DFT results

formula & space group & functional & MAE/V [MJ/m³] & magnetocrystalline anisotropy (MCA) [meV per magnetic atom] \\
\hline
MnPtCuZn & F-43m & r2SCAN + SOC & 6.29 & 2.2 \\